Computed values

Formula & Symmetry & Case & Theory & Remark & γ$_{surf}$ [J m⁻²] \\
\hline
orthorhombic LiCo$_{3}$Ga$_{4}$ & Pmmm, No. 47 & (001) slab & DFT-r2SCAN & - & 1.1 \\
Zn(OH)Cl & P63mc & (10-10) surface & r2SCAN+rVV10 & may be polar & 1.3 \\